DFT results

With r2SCAN+U, we obtain for Cu3Mo2O9 (Pnma) a density of 4.50 g/cm³ and an energy above competing phases of 9 meV/atom. With the study of a defect (r2SCAN+rVV10, against HSE06's band edges, with one trapped carrier's self-interaction removed), we obtain for Cu_{Zn} in ordered ZnTe₀.₅Se₀.₅ (R3m, rhombohedral) a defect's formation energy in mid-gap, under the growth that favours it of 0.11 eV and a defect's formation energy in mid-gap on its cheapest site, under the growth that favours it of 0.11 eV. With G0W0 with spin-orbit coupling, we obtain for Mg₂AsN₃ (Cmc2₁, orthorhombic) a theoretical band gap of 4.7 eV. With DFT (r2SCAN), we obtain for ordered Ba₀.₅Ca₀.₅Ga₂O₄ (Imm2, orthorhombic) a formation energy of -2.5 eV/atom.